Calculated properties

[InBr(H2O)5]2+ in water, singlet state, octahedral geometry / ωB97M-V/SMD//B3LYP-D4 with no outer waters / Wiberg bond index (WBI) between In and Br 0.82 / lowest In–O(H2O) WBI 0.29 / greatest In–Ow Wiberg index among the water ligands 0.30